{"compound": "Si* on Al/Ru-terminated RuAl(110)", "system": "Si at its most stable site, 1.3 atoms/nm²", "method": "rev-vdW-DF2", "z(Si) − z(top atoms of clean surface) [angstrom]": 1.71, "shortest Si–Ru distance [angstrom]": 2.28, "shortest Si–Al distance [angstrom]": 2.75, "AIM atomic charge q_Si [e]": 0.38}